compound, space group, theory, remark, result
monoclinic AgFeO2, C2/c, HSE06 hybrid DFT, "doubtful: the run may have ended in a false, metastable or unconverged electronic or spin state", magnetization M 0.25 Bohr magnetons per atom
tetragonal NiCo2O4, I4_1/amd, BEEF-vdW, -, mean density of states in a window of roughly ±0.4 eV centred on E_F 0.515 states/eV per atom; spin polarisation near the Fermi level -72.37 %; maximum site-projected spin moment 1.326 μ_B